LDA predicts that Ba2CuO3 (space group No. 71) (-2.4% biaxial strain in the (001) plane, other dimensions held) has a density of states within about 0.2 eV of the Fermi level of 0.117 states/eV per atom.